Computed values

rev-vdW-DF2 run on CrB-type NiB, neutral vacant Ni site (VNi), 24-site supercell, μ_B at the B-rich limit (remark: doubtful: it includes the strain energy of another functional's geometry) finished: formation energy E_f = 1.12 eV